Calculations on a CuZrGe₂(102) slab (space group P4/nmm) with r2SCAN meta-GGA yield an electron work function of 4.4 eV. Calculations on an Al₃Cu₂(011̄2) slab (space group P3̄m1) with r2SCAN meta-GGA yield an electron work function of 4.6 eV. With r2SCAN meta-GGA, we obtain for a W₄Ti(201) slab (space group C2/m) an electron work function of 4.0 eV. Calculations on the (310) surface of Nd2ScSi2 (space group P4/mbm) with r2SCAN meta-GGA yield an electron work function of 3.4 eV. With r2SCAN meta-GGA, we obtain for the (100) surface of Sc2AlSi2 (space group P4/mbm) an electron work function of 4.3 eV. With r2SCAN meta-GGA, we obtain for a CuZrSiP(110) slab (space group P4/nmm) an electron work function of 4.2 eV.